First-principles data

Formula	Symmetry	Case	Method	Δr(Cl, nearest ideal Cu site) [Å]
monoclinic CuAl	No. 12	Cl at a vacancy of Cu near Cu on Al's site, in place of one Al atom on the 2d site, with β = 125°	DFT (r2SCAN)	1.35